Simulation summary

Calculations on the Be_Si defect in β-Si3N4 (net charge -2 e) with DFT-r2SCAN yield a d(Be–N) to the closest N atom of 1.73 Å, a k_stretch(Be–N) for the nearest N of 3.8 eV/Å², a 2nd shortest Be-N interatomic distance around Be of 1.75 Å, a Be–N stretching force constant for the 2nd nearest N atom of 3.4 eV/Å², an interatomic distance r(Be–N) to the 3rd through 4th closest N atoms of 1.75 Å and a Be–N stretching force constant for the 3rd to 4th nearest N atoms of 3.1 eV/Å².